ScCo3C [Pm-3m, #221]
functional: r²SCAN+rVV10
bulk elastic modulus: 182 GPa

YBi7Ti16O44 [P1, #1]
functional: r²SCANh
mean atomic volume: 12 A^3/atom

Cs2TeOF4 [Cmcm, #63]
functional: r²SCAN+rVV10
crystal density: 4.81 g cm⁻³
ΔE vs. competing phases: -40 meV/atom
E_coh: 3.82 eV per atom

Ag2CdSiTe4 [I-42m]
functional: the study of doping limits (r²SCAN+rVV10, against HSE06's band edges)
n-type doping limit below the conduction band minimum: 0.66 eV
lowest Fermi level attainable by p-type doping, referenced to the VBM: 0.08 eV

Ga2SnTe [I-42d, #122]
functional: r²SCANh
calculated minimum vertical gap between the valence and conduction bands: 0.75 eV
calculated E_g^SOC: 0.57 eV
crystal density: 5.39 g cm⁻³
ΔE vs. competing phases: 33 meV/atom

SrNdCuS3 [Pnma, #62], (001) surface
functional: r²SCAN
specific surface energy: 0.7 J m⁻²

MgCoSi2 [Cmcm, #63], (110) surface
functional: r²SCAN
r2SCAN E_ads(H2O, molecular): -1.02 eV

La4SiTe3 [I4/mmm, #139]
functional: r²SCAN+rVV10
G: 32 GPa
Young's modulus: 82 GPa